Simulation summary

According to r²SCAN+rVV10, C20H28Cd3N2O20 (space group No. 2) has a formation enthalpy of -0.74 eV atom⁻¹.
According to r²SCAN+rVV10, AuSn2Te (space group No. 160) has a formation enthalpy of -0.10 eV atom⁻¹.
At the r²SCAN+rVV10 level, CsRb3Na2I6 (space group No. 12) shows a formation enthalpy of -1.60 eV atom⁻¹.
According to r²SCAN, LaNpO2Cl2 (space group No. 99) has a formation enthalpy of -3.31 eV atom⁻¹.